First-principles data

Task: estimate the HSEsol result for CuAgB2F10 (P4).
Answer: maximum site-projected spin moment 0.884 Bohr magnetons

Q: What does DFT-r2SCAN give for BaFeTeO₆ (112̄0) (#149) (7.6 Å thick) (remark: doubtful)?
A: The maximum site-projected spin moment is 3.976 Bohr magnetons.

Q: What does DFT-PBEsol give for RbCrI₃ (100) (#12) (6.8 Å thick)?
A: The maximum site-projected spin moment is 3.707 Bohr magnetons.

Task: estimate the LDA+U result for α-Cu₃V₂O₈.
Answer: maximum site-projected spin moment 0.674 Bohr magnetons

Q: What does DFT (LDA) give for FeRh2Se4 (P-1)?
A: The maximum site-projected spin moment is 2.920 Bohr magnetons.

Q: What does HLE17 give for CaFeTeO₆ (#149)?
A: The maximum site-projected spin moment is 3.528 Bohr magnetons.

Q: What does DFT-HSE06 give for the (100) surface of Cs2IrCl4Br2 (I4/mmm) (7.4 Å film)?
A: The maximum site-projected spin moment is 0.672 Bohr magnetons.

Q: What does HSE12s give for BaGdO₃ (#167)?
A: The maximum site-projected spin moment is 6.854 Bohr magnetons.

Q: What does r²SCAN+rVV10 give for PdNiF₆ (112̄0) (#148) (9.8 Å thick)?
A: The maximum site-projected spin moment is 1.698 Bohr magnetons.

Task: estimate the DFT-HSE06 result for an iridium dopant on a copper site in 2H-ScCuO₂ (1 out of 8) (remark: doubtful: differences from other cells or methods may come from unequal k-meshes, smearings or other settings).
Answer: maximum site-projected spin moment 1.201 Bohr magnetons

Q: What does DFT-PBEsol give for a (10-10) film of CsVMo2O8 (about 15 Å thick, with W for the outermost Mo)?
A: The maximum site-projected spin moment is 1.199 Bohr magnetons.

In the lab, CoSO4 (Pnma) shows an ordered moment of 3.2 μB (β, powder, for Co, non-collinear antiferromagnetic state, low temperature, neutron diffraction).
Q: What does r²SCAN+rVV10 give for CoSO4 (Pnma) (remark: not the ground state)?
A: The maximum site-projected spin moment is 2.647 Bohr magnetons.

Q: What does HISS give for an antimony dopant on a zinc site (site 2 of 2) in Zn₂SiO₄ (#148) (1 out of 12) (remark: doubtful: differences from other cells or methods may come from unequal k-meshes, smearings or other settings)?
A: The maximum site-projected spin moment is 0.174 Bohr magnetons.

Q: What does DFT-r2SCAN give for Li3CeSb2 (P-3m1)?
A: The maximum site-projected spin moment is 1.041 Bohr magnetons.

Q: What does DFT-r2SCAN give for BaCoF₆ (#166)?
A: The maximum site-projected spin moment is 3.474 Bohr magnetons.

Q: What does DFT-r2SCAN give for Ba2MnCrP4O14 (P1)?
A: The maximum site-projected spin moment is 4.561 Bohr magnetons and the alloy formation enthalpy from the P1̄ parent compounds BaCrP₂O₇ and BaMnP₂O₇ is 2.195 meV/atom.

Task: estimate the rVV10 result for a sheet of CoSb2F12 (P-1) (1 layer).
Answer: maximum site-projected spin moment 2.646 Bohr magnetons

Task: estimate the DFT-PBEsol result for TiMnGaC (101̄0) (#186) (10.2 Å thick) (remark: doubtful).
Answer: maximum site-projected spin moment 2.304 Bohr magnetons

Q: What does B3LYP give for CsCeCdSe₃ (#63)?
A: The maximum site-projected spin moment is 0.995 Bohr magnetons.

Task: estimate the DFT-HSE06 result for the (110) surface of GdNbO4 (C2/c) (14.4 Å film).
Answer: maximum site-projected spin moment 6.942 Bohr magnetons

Task: estimate the DFT-r2SCAN result for MnZnCr₄S₈ (#216).
Answer: maximum site-projected spin moment 4.215 Bohr magnetons

Q: What does BEEF-vdW give for V₂CrS₄Se₂ (#156) (remark: doubtful: the moment doesn't fit the electron count, so bands are partly filled on this k-mesh)?
A: The maximum site-projected spin moment is 0.935 Bohr magnetons.

Task: estimate the r²SCAN+rVV10 result for RuAgF₆ (#163).
Answer: maximum site-projected spin moment 1.768 Bohr magnetons

Q: What does DFT-PBEsol give for Ir₄CoAl₅ (110) (#123) (6.3 Å thick) (remark: doubtful)?
A: The maximum site-projected spin moment is 0.000 Bohr magnetons and the spin polarisation in the vicinity of the Fermi level is -7.82 %.

Q: What does DFT-HSE06 give for the (11-20) surface of RbNiInCl6 (P312) (12.7 Å film)?
A: The maximum site-projected spin moment is 1.710 Bohr magnetons.

Q: What does HSEsol give for TiVO₄ (110) (#20) (9.2 Å thick) (remark: doubtful: the cells may differ in a second way, such as a distortion that only some of them made, so their differences needn't come from the stated change)?
A: The maximum site-projected spin moment is 1.528 Bohr magnetons.

Q: What does r²SCAN+rVV10 give for LiLa₂FeO₆ (#148) (remark: not the ground state)?
A: The maximum site-projected spin moment is 2.449 Bohr magnetons.

Task: estimate the r²SCANh result for a thallium dopant on a cadmium site (site 3 of 4) in MgCd₄ZnTe₆ (#156) (1 out of 12).
Answer: maximum site-projected spin moment 0.170 Bohr magnetons

Q: What does r²SCAN+rVV10 give for SrMnTeO₆ (112̄0) (#149) (5.1 Å thick)?
A: The maximum site-projected spin moment is 2.313 Bohr magnetons.

Q: What does DFT-HSE06 give for VRu3Si2 (P4/mmm) (remark: doubtful)?
A: The maximum site-projected spin moment is 1.319 Bohr magnetons.

Task: estimate the HISS result for the neutral tungsten vacancy (site 5 of 5) in W₅CrN₆ (#156) (supercell size: 48 atoms).
Answer: maximum site-projected spin moment 2.225 Bohr magnetons

Q: What does DFT-HSE06 give for the neutral phosphorus vacancy in Na₂Li₂SrP₂ (#166) (supercell size: 49 atoms)?
A: The maximum site-projected spin moment is 0.015 Bohr magnetons.